an isolated slab with 6 metal-atom layers built from bulk P42/nmc ZrO2 in the (110) orientation (indexed using lattice constants 3.6 × 3.6 × 5.2 Å, double-sided O adsorption as peroxo species, +1 O per face per lateral cell of 26 Å²) was studied in PBEsol on r2SCAN+rVV10 geometries (remark: not checked against measurements; it may have no barrier to the lower form; only metastable), where its surface formation energy (mean of both faces, relative to the crystal and free O2 at 0 K) equals 1.66 J m-2, its formation energy relative to monoclinic P21/c bulk and gas-phase O2 at 0 K equals 535.4 meV per cation, its adsorption energy per O atom as peroxide, relative to the bare film and O2 (negative if favorable) equals -0.272 eV and its magnitude of the vacuum-level step across the film equals 0.00 eV.

Within one-shot HSE06 on r2SCAN+rVV10 orbitals and geometries, a free-standing (010) film of 6 cation layers cut from polar orthorhombic (Pca21) HfO2 (polar axis c, with 4 H2O taken up on each face per 26 Å² cell) (remark: the same calculation in r2SCAN+rVV10 missed its lab check) is found to have a surface formation energy (mean of both faces, relative to the crystal and free H2O at 0 K) of -0.66 J m-2 and an energy of adsorption on the initially bare film, per H2O (negative when energetically favoured) of -1.067 eV.

Within LDA on r2SCAN+rVV10 geometries, a slab model of the monoclinic Hf0.5Zr0.5O2 (010) surface (P21/c, free-standing, 6 cation layers) (Hf and Zr on alternate atomic planes, top and bottom surfaces each with 2 × (2 F in place of one O) per 27 Å² cell) (remark: not checked against measurements) is found to have a surface formation energy (mean of both faces, relative to the crystal and free HF and H2O at 0 K) of -1.13 J m-2, an E_form referenced to monoclinic P21/c bulk and free molecular HF and H2O at 0 K of -313.5 meV per cation, a surface reaction energy for HF on the bare film, per O swapped for 2 F with H2O eliminated (negative if downhill) of -2.306 eV and a magnitude of the vacuum-level step across the film of 0.00 eV.